Calculated properties

Formula; Symmetry; System; Theory; Result
D022 NbPd3; I4/mmm, No. 139; Si incorporated on the Pd sublattice (Si_Pd) (site 2 of 2), 1/27 substitution; r2SCAN meta-GGA; "unit-cell edge length a 3.878 Å; c-axis length 8.109 Å; ⟨dNN⟩ (dopant site, 12-fold coordination) 2.757 Å; relative change in volume per atom -0.153 %"
In6GaPAs6; Imm2, No. 44; neutral Ga on the As site (Ga_As) (site 4 of 6), 28-site supercell, all Δμ = 0 relative to the elemental phases; PET-MAD-S 1.6 (machine-learned potential); formation energy E_f 1.9 eV